Formula	Symmetry	Case	Method	Result
hexagonal LaAuIn	P6̄2m, #189	-	optB88-vdW	density of electronic states g(E) within roughly 0.2 eV on either side of the Fermi level 0.513 states/eV per atom
tetragonal Sr₂TiBiO₆	P4/mmm, #123	-	PBE	density of electronic states g(E) within roughly 0.2 eV on either side of the Fermi level 0.095 states/eV per atom
fcc aluminium	-	at 3 GPa	PBEsol	density of electronic states g(E) within roughly 0.2 eV on either side of the Fermi level 0.370 states/eV per atom; ⟨vF⟩ 14.91 10⁵ m/s
antiperovskite La₃AlC	-	-	PBEsol	density of electronic states g(E) within roughly 0.2 eV on either side of the Fermi level 0.795 states/eV per atom; G_VRH 36.27 GPa; Hill-averaged Young's modulus 90.59 GPa; C11 109.2 GPa; C12 35.55 GPa; C44 35.89 GPa
cubic AgCuPdAl	F4̄3m, #216	-	PBEsol	density of electronic states g(E) within roughly 0.2 eV on either side of the Fermi level 0.323 states/eV per atom; ⟨vF⟩ 10.80 10⁵ m/s; G_VRH 31.91 GPa; Hill-averaged Young's modulus 89.56 GPa; C11 160.1 GPa; C12 151.7 GPa
hexagonal VTaC₂	P6̄m2, #187	-	PBE	density of electronic states g(E) within roughly 0.2 eV on either side of the Fermi level 0.572 states/eV per atom; ⟨vF⟩ 4.436 10⁵ m/s; direction-averaged Drude plasma frequency 5.296 eV; ħω_p,ab 4.529 eV; c-axis unscreened plasma energy 6.566 eV; (ρλ)_avg over directions 8.677 10⁻¹⁶ Ω m²
In2GaSbAs2	P3m1	-1.6% uniaxial strain along [0001]	PBEsol	density of electronic states g(E) within roughly 0.2 eV on either side of the Fermi level 0.076 states/eV per atom; energy relative to the unstrained structure 1.978 meV/atom; uniaxial stress (tension positive) -1.388 GPa
V2O3	R-3m	-	LDA	density of electronic states g(E) within roughly 0.2 eV on either side of the Fermi level 0.390 states/eV per atom